Computed values

[r2SCAN] orthorhombic WTiIr2O8 in Immm, No. 71, (010) slab, 9.7 Å film: computed energy band gap = 0.0 eV
[PBE] CsGaS2-mC16, (001) slab, 13.8 Å film: computed energy band gap = 2.6 eV